Relaxed structures from a DFT study of Sn on Ga's site next to interstitial F in GaN (P63mc)

They can include metastable forms, forms that only their symmetry keeps from distorting, and reference structures, such as a clean host or a free molecule. Many lattices were held, and may come from another functional. Learned potentials proposed many of the starting structures, and made any amorphous part.

A supercell with the defect (1 F, 35 Ga, 36 N and 1 Sn atoms), relaxed in r2SCAN:
73
Lattice="-7.9599 2.7574 5.1846 7.9599 -2.7574 5.1846 4.7759 8.2721 5.1846" pbc="T T T"
N 0.008 1.844 1.953
Ga -1.585 0.918 2.586
Ga 1.608 0.949 2.617
N -1.575 0.908 4.533
N 4.78 0.921 4.542
N -3.111 3.712 4.484
N 0.017 3.68 4.536
N 6.381 -1.854 4.578
N 1.592 0.917 4.562
N 3.169 3.685 4.572
Ga 4.783 -0.915 5.171
Ga -0.003 1.844 5.173
Ga 3.188 1.837 5.171
Ga 6.363 1.845 5.173
Ga -3.145 1.853 5.199
Ga -1.57 4.607 5.166
Ga 1.584 4.598 5.196
Ga 4.754 4.554 5.206
Ga 3.128 7.348 5.206
F -4.754 2.762 5.982
N 4.792 -0.918 7.118
N 0.006 1.847 7.114
N 3.204 1.837 7.117
N 6.387 1.852 7.113
N -1.593 4.596 7.124
N 1.588 4.589 7.143
N 4.763 4.585 7.148
N 7.952 4.611 7.127
N -0.007 7.327 7.114
N 3.16 7.341 7.149
N -3.082 1.785 7.21
N -4.773 4.706 7.207
N 6.271 7.304 7.27
Ga 1.6 0.95 7.715
Ga 0.028 9.166 7.713
Ga -1.534 0.896 7.815
Ga 4.804 0.927 7.753
Ga 7.967 0.932 7.772
Ga -3.186 3.675 7.77
Ga -0.009 3.677 7.768
Ga 3.175 3.66 7.778
Ga 6.367 3.681 7.773
Ga 9.542 3.692 7.774
Ga -1.598 6.426 7.771
Ga 1.573 6.421 7.782
Ga 4.706 6.395 7.849
Ga 7.989 6.442 7.799
Ga -4.78 6.492 7.814
N 1.538 1.03 9.645
N 0.067 9.085 9.643
N -0.009 3.702 9.72
N 3.185 3.682 9.724
N 6.366 3.69 9.719
N 9.529 3.674 9.724
N -1.607 6.436 9.724
N 1.603 6.411 9.729
N 7.96 6.437 9.747
N -3.287 9.133 9.692
N 4.755 6.422 9.781
Ga -0.027 1.885 10.373
Ga 3.221 1.851 10.386
Ga 1.599 4.584 10.373
Ga 4.771 4.579 10.378
Ga 7.946 4.592 10.359
Ga 0.013 7.299 10.36
Ga 6.359 7.349 10.366
Ga 3.169 7.358 10.382
Sn -1.604 10.105 10.354
N 1.588 4.62 12.322
N 4.783 4.594 12.322
N 3.184 7.347 12.327
N 6.373 7.352 12.335
Ga 4.766 6.421 12.911

A supercell with the defect (1 F, 35 Ga, 36 N and 1 Sn atoms), relaxed in HSE06:
73
Lattice="-7.9599 2.7574 5.1846 7.9599 -2.7574 5.1846 4.7759 8.2721 5.1846" pbc="T T T"
N 0.008 1.844 1.953
Ga -1.586 0.918 2.586
Ga 1.607 0.949 2.617
N -1.575 0.909 4.534
N 4.78 0.921 4.544
N -3.112 3.712 4.484
N 0.017 3.68 4.537
N 6.38 -1.853 4.577
N 1.593 0.917 4.563
N 3.171 3.685 4.572
Ga 4.782 -0.915 5.171
Ga -0.004 1.844 5.173
Ga 3.188 1.838 5.17
Ga 6.363 1.844 5.174
Ga -3.146 1.853 5.198
Ga -1.571 4.607 5.165
Ga 1.585 4.598 5.195
Ga 4.755 4.555 5.205
Ga 3.13 7.349 5.204
F -4.754 2.763 5.982
N 4.791 -0.919 7.119
N 0.006 1.847 7.116
N 3.202 1.837 7.118
N 6.386 1.851 7.115
N -1.592 4.596 7.125
N 1.588 4.589 7.143
N 4.764 4.585 7.148
N 7.953 4.609 7.128
N -0.007 7.328 7.115
N 3.161 7.341 7.149
N -3.085 1.786 7.21
N -4.773 4.704 7.208
N 6.273 7.304 7.264
Ga 1.599 0.949 7.715
Ga 0.027 9.165 7.714
Ga -1.537 0.897 7.812
Ga 4.802 0.927 7.753
Ga 7.967 0.931 7.772
Ga -3.185 3.675 7.771
Ga -0.008 3.677 7.767
Ga 3.176 3.661 7.777
Ga 6.367 3.681 7.772
Ga 9.543 3.691 7.773
Ga -1.598 6.426 7.77
Ga 1.574 6.421 7.781
Ga 4.708 6.396 7.845
Ga 7.989 6.439 7.798
Ga -4.78 6.489 7.812
N 1.537 1.024 9.647
N 0.061 9.087 9.645
N -0.009 3.7 9.721
N 3.185 3.683 9.725
N 6.366 3.69 9.72
N 9.531 3.675 9.725
N -1.607 6.435 9.725
N 1.602 6.412 9.73
N 7.959 6.436 9.747
N -3.279 9.137 9.696
N 4.756 6.423 9.779
Ga -0.026 1.883 10.371
Ga 3.221 1.852 10.385
Ga 1.598 4.585 10.372
Ga 4.771 4.581 10.377
Ga 7.947 4.592 10.359
Ga 0.012 7.3 10.359
Ga 6.359 7.349 10.365
Ga 3.17 7.358 10.38
Sn -1.601 10.106 10.355
N 1.588 4.62 12.323
N 4.783 4.595 12.323
N 3.184 7.347 12.328
N 6.372 7.352 12.335
Ga 4.766 6.421 12.912

A supercell with the defect (1 F, 35 Ga, 36 N and 1 Sn atoms), relaxed in PBEsol:
73
Lattice="-7.9599 2.7574 5.1846 7.9599 -2.7574 5.1846 4.7759 8.2721 5.1846" pbc="T T T"
N 0.008 1.845 1.953
Ga -1.584 0.918 2.586
Ga 1.609 0.95 2.615
N -1.572 0.907 4.531
N 4.78 0.92 4.542
N -3.114 3.71 4.486
N 0.016 3.68 4.536
N 6.382 -1.854 4.578
N 1.594 0.917 4.561
N 3.169 3.684 4.573
Ga 4.783 -0.915 5.171
Ga -0.002 1.843 5.173
Ga 3.189 1.836 5.17
Ga 6.363 1.844 5.174
Ga -3.142 1.851 5.198
Ga -1.571 4.606 5.166
Ga 1.584 4.598 5.196
Ga 4.754 4.552 5.207
Ga 3.126 7.348 5.206
F -4.755 2.761 5.998
N 4.792 -0.918 7.117
N 0.007 1.847 7.114
N 3.205 1.837 7.117
N 6.387 1.852 7.114
N -1.592 4.596 7.124
N 1.587 4.589 7.142
N 4.764 4.584 7.148
N 7.952 4.61 7.127
N -0.008 7.327 7.114
N 3.159 7.341 7.149
N -3.08 1.784 7.209
N -4.772 4.709 7.207
N 6.269 7.303 7.273
Ga 1.601 0.95 7.714
Ga 0.028 9.166 7.713
Ga -1.532 0.896 7.815
Ga 4.803 0.927 7.754
Ga 7.967 0.932 7.773
Ga -3.185 3.675 7.769
Ga -0.008 3.676 7.768
Ga 3.175 3.661 7.777
Ga 6.368 3.681 7.773
Ga 9.542 3.692 7.774
Ga -1.598 6.426 7.771
Ga 1.573 6.422 7.782
Ga 4.704 6.394 7.849
Ga 7.99 6.441 7.797
Ga -4.78 6.493 7.815
N 1.541 1.034 9.645
N 0.071 9.085 9.642
N -0.009 3.702 9.72
N 3.185 3.686 9.723
N 6.365 3.689 9.719
N 9.528 3.674 9.723
N -1.608 6.436 9.724
N 1.602 6.412 9.729
N 7.96 6.436 9.746
N -3.293 9.129 9.688
N 4.755 6.422 9.781
Ga -0.026 1.884 10.373
Ga 3.221 1.856 10.385
Ga 1.598 4.585 10.373
Ga 4.771 4.58 10.378
Ga 7.945 4.592 10.358
Ga 0.011 7.3 10.36
Ga 6.359 7.349 10.365
Ga 3.169 7.357 10.381
Sn -1.607 10.103 10.352
N 1.588 4.621 12.322
N 4.784 4.594 12.322
N 3.183 7.347 12.326
N 6.373 7.353 12.334
Ga 4.766 6.421 12.909

A supercell with the defect (1 F, 35 Ga, 36 N and 1 Sn atoms), relaxed in RPBE:
73
Lattice="-7.9599 2.7574 5.1846 7.9599 -2.7574 5.1846 4.7759 8.2721 5.1846" pbc="T T T"
N 0.01 1.844 1.953
Ga -1.583 0.917 2.583
Ga 1.611 0.949 2.613
N -1.569 0.905 4.528
N 4.781 0.92 4.54
N -3.115 3.709 4.486
N 0.016 3.679 4.535
N 6.384 -1.855 4.581
N 1.595 0.916 4.561
N 3.167 3.685 4.575
Ga 4.784 -0.915 5.168
Ga -3.134 1.847 5.198
Ga -0.001 1.843 5.171
Ga 3.189 1.836 5.168
Ga 6.362 1.844 5.173
Ga -1.571 4.606 5.166
Ga 1.582 4.599 5.197
Ga 4.754 4.552 5.209
Ga 3.125 7.347 5.207
F -4.758 2.759 6.014
N 4.794 -0.917 7.116
N 0.01 1.846 7.112
N 3.208 1.836 7.115
N 6.388 1.852 7.113
N -1.592 4.596 7.123
N 1.586 4.589 7.143
N 4.763 4.583 7.149
N 7.95 4.613 7.127
N -0.009 7.327 7.113
N 3.156 7.34 7.149
N -3.071 1.78 7.211
N -4.771 4.717 7.209
N 6.261 7.299 7.275
Ga 1.604 0.949 7.713
Ga 0.03 9.167 7.712
Ga -1.525 0.893 7.819
Ga 4.804 0.926 7.753
Ga 7.968 0.932 7.772
Ga -3.186 3.675 7.767
Ga -0.009 3.675 7.768
Ga 3.174 3.659 7.775
Ga 6.367 3.681 7.773
Ga 9.54 3.695 7.773
Ga -1.599 6.426 7.771
Ga 1.57 6.422 7.782
Ga 7.99 6.444 7.794
Ga -4.781 6.501 7.818
Ga 4.698 6.391 7.852
N 1.542 1.033 9.644
N 0.071 9.087 9.642
N -0.009 3.702 9.719
N 3.184 3.688 9.72
N 6.364 3.689 9.718
N 9.526 3.674 9.723
N -1.608 6.437 9.724
N 1.601 6.412 9.729
N 7.96 6.437 9.745
N -3.296 9.128 9.687
N 4.754 6.422 9.785
Ga -0.024 1.885 10.374
Ga 3.222 1.863 10.384
Ga 1.597 4.585 10.373
Ga 4.771 4.579 10.379
Ga 7.944 4.593 10.357
Ga 0.01 7.301 10.361
Ga 6.36 7.349 10.364
Ga 3.168 7.358 10.382
Sn -1.613 10.1 10.351
N 1.587 4.624 12.322
N 4.785 4.593 12.322
N 3.184 7.346 12.327
N 6.375 7.353 12.335
Ga 4.768 6.421 12.906
